Simulation summary

[PBEsol] Zr2Ag (I4/mmm), (001) surface, 11.9 Å film: mean nearest-neighbour (NN) spacing = 2.959 Å, film thickness measured between the outermost atomic centers = 9.674 Å, minimum interatomic distance = 2.951 Å